hybrid DFT (HSE06) run on cubic Y2O3 (Ia-3), Zr atom occupying an Y lattice site (ZrY), charge 0, spin 1/2, on the Y site with 6 O at a mean 2.28 Å, about C3 symmetry, nucleus: Y with 6 O at 2.24 to 2.34 Å, 3.81 Å from the atom with the most spin, mean of 3 alike finished: Voronoi spin population of the atom = 0.050 electrons, s contribution to the site's PAW-sphere spin magnetisation = 0.001 electrons, p-orbital spin population in the atom's PAW sphere = 0.007 electrons, integrated d spin density inside the atomic PAW sphere = 0.025 electrons, f-orbital spin population in the atom's PAW sphere = 0.003 electrons